Computed values

- Mn-decorated Σ3(111)/[11̄0] coherent twin GB in fcc-Ir, solute in place of Ir, solute density per area 1.3 nm⁻²: PBEsol magnetic moment of the Mn solute 2.63 μB
- Mn at the Σ11 (332)[1-10] symmetric tilt grain boundary in bcc Mo, substituting for Mo, 1.07 solute atoms per nm²: LDA (remark: the functionals differ on the solute's moment) magnetic moment of the Mn solute 0.00 μB
- Mn guest atoms at the symmetric (202̄1)[12̄10] tilt boundary of hcp Ru, solute in place of Ru, solute density per area 4.18 nm⁻²: PBEsol magnetic moment of the Mn solute 2.76 μB
- Mn substituting for Co at the Σ3 (112)[1-10] symmetric tilt grain boundary in fluorite CoSi2, 2.89 solute atoms per nm²: LDA (remark: the solute changed the boundary's structure) magnetic moment of the Mn solute 1.64 μB